SiGe2S6 (Fdd2, No. 43); hybrid DFT (HSE06) (remark: doubtful: it includes the strain energy of another functional's geometry); alloy formation enthalpy from the Fdd2 parent compounds GeS2 and SiS2: 0.179 meV/atom